## gaseous MoO2, name: molybdenum dioxide
ωB97M-V//ωB97X-D3(BJ) results
Mo 5s AO contribution to the excess-electron MO (optimized anion): 49 %
Mo 4d AO contribution to the excess-electron MO (optimized anion): 24 %
O 2p AO contribution to the excess-electron MO (optimized anion): 11 %
fraction of the relaxed anion's excess-electron orbital outside the occupied free-atom shells: 16 %
RMS radius of the excess-electron orbital in the relaxed anion: 1.8 angstrom

## wurtzite ZnO with Sn on 4.17% of the cation sites and compensating vacancies on 4.17% of the cation sites, stress-free, one quasi-random Zn44Sn2O48 cell
DFT (LDA) results
remark: not checked against measurements; the gap is narrow, which makes responses unsure
longitudinal sound velocity v$_{33}$^D: 5.95 km s⁻¹

## reaction of RhF$_6$ gas with 3 CH$_3$CH(CH$_3$)OH gas to form solid rhodium, 3 CH$_3$C(CH$_3$)O(g) and 6 HF(g)
rev-vdW-DF2 results
remark: this method missed its lab check, putting depositions too far uphill
reaction energy without zero-point or thermal corrections: -5.09 eV
free energy of reaction, ΔG$_r$, at 200 °C and a partial pressure of 1 bar for each gas: -9.12 eV
free energy of reaction, ΔG$_r$, at 300 °C and a partial pressure of 1 bar for each gas: -9.88 eV
free energy of reaction, ΔG$_r$, at 400 °C and a partial pressure of 1 bar for each gas: -10.65 eV

## methylated amorphous SiO2 (a model of SiOCH), with 2.8 Si-CH3 and 1.4 OH per nm², 1,2,4-triazole adsorbed, 1.45 nm² cell
HSE06-D3(BJ)//r2SCAN+rVV10 results
remark: not checked against measurements; one patch of a glass that a learned potential made; the slab may have a lower form
ΔE$_{ads}$ for the molecularly adsorbed state (negative = stable): -1.04 eV

## wurtzite ZnO in P63mc, vanadium (V, which isn't a vacancy) on Zn's site, charge +2, spin 1/2, about Cs symmetry, nucleus: V with 4 O at 1.80 to 1.82 Å, part of the defect and with the most spin
hybrid DFT (HSE06) results
atomic spin population (Voronoi partitioning): 0.944 electrons
atomic s spin population ρ$_s$ (PAW sphere): 0.006 electrons
integrated p spin density inside the atomic PAW sphere: 0.004 electrons
integrated d spin density inside the atomic PAW sphere: 0.937 electrons

## the gas-phase dissociative ionization e⁻ + InMe2(vinyl) → InMe2⁺ + C2H3 + 2 e⁻
r2SCAN-D4//ωB97X-D3(BJ) results
remark: not checked against measurements
E$_{th}$ (thermochemical, 0 K): 8.66 eV

## 4H-SiC, Au$_\text{i}$ defect
r2SCAN with HSE06 band edges results
remark: a lower state may be missing; spin-orbit coupling matters here, and is left out; less sure for a partly filled d or f shell; the host's gap may be too narrow; the guest may have taken a host atom's site
(2+/1+) thermodynamic transition level above the valence band edge: 0.74 eV
(2+/1+) thermodynamic transition level below the conduction band edge: 2.40 eV

## single Co adatom on Cu(100) with 0.25 ML Ni substituted into the top layer
r2SCAN+rVV10 results
remark: the added element's arrangement is assumed
energy change on exchange with a surface atom: -0.104 eV